DFT results

We ran rev-vdW-DF2 on cyclo[CH2CH2CH2CHCH] adsorbed on Si-terminated C49-TiSi2(021) (axes a < c < b) and found that its shortest bond from adsorbate C to surface Si is 1.96 Å and its longest C-C bond length within the adsorbate is 1.59 Å. We ran r2SCAN+rVV10 on the reaction Al* + 3 F* + H(Me2amd)(g) → Al vacancy + AlF2(Me2amd)(g) + HF(g) (Me2amd = N,N'-dimethylacetamidinate) at a top Al atom (originally bonded to 5 F) on (11-20) surface of α-AlF3 (A = 1.39 nm² per surface cell) (remark: this method missed its lab check on which materials etch) and found that its overall reaction energy per atom removed is 3.87 eV. We ran optB88-vdW//r2SCAN+rVV10 on the reaction GeH4 → GeH3* + H* on Si0.5Ge0.5(100)-(2×1) slab with one Cl adsorbed on each atom of the surface dimers (slab cell with a surface area of 1.22 nm²) (remark: r2SCAN+rVV10 missed its lab check on barriers; one random arrangement of the alloy) and found that its activation barrier (from the adsorbed state) is 1.66 eV and its transition-state energy (relative to the separated reactants) is 1.46 eV. When InCl3 adsorbed on a clean amorphous InGaZnO4 surface (coverage 0.86 × 10¹⁴ cm⁻², molecular state) is calculated with r2SCAN+rVV10 (remark: not checked against measurements; one small patch, and a learned potential made the glass; counts from the monomer, though the vapour can be largely dimers), the adsorption energy (negative if bound) is -3.55 eV. When the splitting of CH2CHCH* into C2H2* and CH2* on the NiSi2(111) surface with silicon as the outermost layer is calculated with rev-vdW-DF2 (remark: not checked against measurements), the reaction energy (each species adsorbed separately) is 0.93 eV. We ran r²SCAN on a pair made of a boron dopant on a silicon site and a carbon dopant on a silicon site in α-quartz silica (P3221, trigonal) (charge 0, C1 symmetry, local vibrational mode: the 5th highest of 6, in a phonon gap) (remark: its lab check passed, but had no case like this) and found that its harmonic wavenumber is 937 cm-1 and its harmonic wavenumber (¹⁰B in place of ¹¹B at the defect's B) is 944 cm-1. We ran r2SCAN-D4//ωB97X-D3(BJ) on gaseous Cu(hfac) (name: (hexafluoroacetylacetonato)copper) (remark: not checked against measurements) and found that its vertical electron affinity is 1.26 eV, its adiabatic electron affinity is 1.73 eV and its anion vertical detachment energy is 1.88 eV. When the reaction Al(CH3)3(g) → Al(CH3)2* + CH3* (dissociative adsorption) at two bonded surface atoms (bare Si and bare Si) on Si(110) surface with all other surface sites capped by H (lateral cell area of 1.25 nm²) is calculated with HSE06-D3(BJ)//r2SCAN+rVV10 with a CCSD(T) cluster correction (remark: r2SCAN+rVV10 missed its lab check on barriers; a barrierless path may exist; the saddle may be that of another motion), the activation barrier (from the adsorbed state) is 0.02 eV, the transition-state energy (relative to the separated reactants) is -0.77 eV and the reverse barrier is 1.95 eV. When an O atom (bonded to 3 In; 2.04 Å from the defect) at interstitial H (charge +1; as a hydroxyl; nearest metals In at 2.6 Å, In at 2.6 Å, In at 2.6 Å, In at 3.1 Å and In at 3.5 Å) in In2O3 in the amorphous phase is calculated with LAK on r2SCAN geometries (remark: such values missed their lab check; a learned potential made the glass), the quadrupole coupling C_Q of ¹⁷O is 4.55 MHz. We ran ωB97M-V//r2SCAN+rVV10 on the reaction Hf(tfac)* + 3 Cl* → Hf vacancy + HfCl3(tfac)(g) (tfac = trifluoroacetylacetonate) at a top Hf atom (originally bonded to 4 O and 3 Cl) on chlorinated monoclinic HfO2(-111) surface at a Cl coverage of 9.2 nm⁻² (A = 1.31 nm² per surface cell) (remark: not checked against measurements; includes the strain of a crowded layer; may include a rearrangement of the surface) and found that its desorption energy of the etch product is 2.42 eV. We ran RPBE//rev-vdW-DF2 on the reaction Ir(hfac)(CO)2* + O* → Ir(CO)2* + CF3C(O)2CHC(CF3)O* on Ir(211) (hfac: hexafluoroacetylacetonate) (remark: the path may rise further; only an estimate, as no saddle converged) and found that its activation barrier from the separately adsorbed reactants is 1.62 eV. We ran HISS on a silver dopant on a titanium site in rutile titanium dioxide (total spin moment of 1 μB in the 0 charge state and 0 μB in the -1 charge state, with a metastable structure in the 0 charge state) (remark: the spin is unsure; depends on the cell's size; such values missed their lab check) and found that its vertical emission energy if radiative (electron capture at charge 0) is 2.14 eV and its vertical photoionization energy (electron release from charge -1) is 3.99 eV. When the reaction [C2H3O2]* + Ru(EtCp)(dmpd) → dmpd* + [C2H3O2]Ru(EtCp)* (Ru(EtCp)(dmpd) = (2,4-dimethylpentadienyl)(ethylcyclopentadienyl)ruthenium) at a full inhibitor layer of acetic acid (bound by AcOH → C2H3O2* + ½ H2; 7.6 per nm²), less one molecule per cell, on bare Ru(0001) (1.57 nm² cell, gas at 10 Pa) is calculated with transition-state theory on optB88-vdW//r2SCAN+rVV10 (remark: not checked against measurements; from a constrained structure, not a true saddle; with estimated vibrations), the log10 of the rate constant of the reaction from the adsorbed state in s⁻¹ (250 °C) is -30.7. When ion-pair production in the gas phase (e + AsH(SiH3) → SiH3⁺ + AsH⁻ + e) is calculated with B2GP-PLYP-D3(BJ)//ωB97X-D3(BJ) (remark: not checked against measurements), the thermochemical threshold energy at 0 K is 9.61 eV. We ran PBEsol on HSE06 geometries on a pair made of a fluorine interstitial defect and a fluorine interstitial defect in α-gallium nitride (charge -1, spin 1/2, about Cs symmetry, nucleus: N with 4 Ga at 1.92 to 1.97 Å, 2.76 Å from the atom with the most spin) and found that its isotropic ¹⁴N hyperfine coupling a is 1.57 MHz, its axial ¹⁴N hyperfine coupling b (A∥ = a + 2b) is 1.24 MHz, its quadrupole coupling eQVzz/h of ¹⁴N is -0.60 MHz and its net spin on the atom (in its Voronoi cell) is 0.019 electrons. When a carbon dopant on a nitrogen site in β-silicon nitride (P63/m, hexagonal) (defect charge -1, Cs point symmetry) is calculated with PBEsol at r2SCAN's lattice, the mean distance from C to 3 Si neighbours (for the defect's C) is 1.741 Å. When adsorbed SiH3SiH on the silicon-terminated (210) surface of TiSi (indexed with b < c < a) is calculated with r2SCAN+rVV10//rev-vdW-DF2 (remark: the same calculation in rev-vdW-DF2 missed its lab check), the formation energy (against SiH4(g) and H2(g)) is -1.24 eV. We ran PBEsol ΔSCF on r2SCAN+rVV10 geometries on a surface W atom (bonded to 10 W, and to Si of the adsorbate; level with the adsorbate-free surface's top heavy atom) beside reacted SiHCl3 (split into Cl2HSi (on W) and Cl (on W)) on adsorbate-free W(110) (surface coverage 0.88 nm⁻²) (remark: its lab check passed, but had no case like this; other products may be lower) and found that its core-level W 4f7/2 binding energy (from the Fermi level, calibrated to one measured line) is 31.23 eV and its core-level W 4f7/2 binding-energy shift (relative to the substrate's own line) is -0.16 eV. When Al–Gd co-doped polar o-phase ZrO2 (Pca2_1) with Al on 3.12% and Gd on 3.12% of cation sites, compensated by vacancies on 1.56% of O sites (zero pressure, one Zr30AlGdO63 SQS) is calculated with LDA (remark: not checked against measurements), the lattice constant a is 5.215 Å, the lattice constant b is 5.028 Å and the lattice constant c is 5.051 Å. When [Ce(C3H2O4)(H2O)8]⁺(aq) (tricapped trigonal prismatic, doublet, ligand bound by 1 carboxyl O; ligand, in any protonation state: malonate) is calculated with B3LYP-D4/C-PCM with no outer waters, the bond length from Ce to the ligand's carboxyl O is 2.474 Å, the shortest bond length from Ce to water is 2.585 Å and the longest bond length from Ce to water is 2.659 Å. When MoO2Cl adsorbed on Si-terminated hexagonal MoSi2(10-11) is calculated with detailed balance with unit sticking on optB88-vdW//rev-vdW-DF2 (remark: the same calculation in rev-vdW-DF2 missed its lab check on binding energies), the log10 of the desorption rate constant in s⁻¹ (200 °C) is -31.0, the log10 of the desorption rate constant in s⁻¹ (300 °C) is -22.3 and the log10 of the desorption rate constant in s⁻¹ (400 °C) is -16.2. When adsorbed Ta(HI)NI on ε-TaN(10-11) (N termination) is calculated with optB88-vdW//rev-vdW-DF2 (remark: the same calculation in rev-vdW-DF2 missed its lab check; some starts fell apart, so it may be short-lived), the formation energy (against Ta(s), HI(g), NH3(g) and H2(g)) is -4.17 eV. When the loss of one O atom from adsorbed CH2C(O)O to the Pt(111) surface, leaving CH2CO* and O* is calculated with rev-vdW-DF2 (remark: this method missed its lab check), the activation barrier from the adsorbed reactant is 0.94 eV. When a 6-atom Ru cluster on Ta(110) (lowest form found, unreacted with the surface) is calculated with RPBE (remark: the same calculation in r2SCAN+rVV10 missed its lab check), the binding energy per atom against isolated adatoms (positive if bound) is -0.15 eV, the energy to detach one atom as an isolated adatom is -0.13 eV, the energy per atom relative to the bulk metal is -0.28 eV, the binding energy per atom against free atoms (positive if bound) is 6.25 eV, the energy to split into adsorbed clusters of 4 and 2 atoms is -0.08 eV and the energy to split into adsorbed clusters of 3 and 3 atoms is -0.03 eV.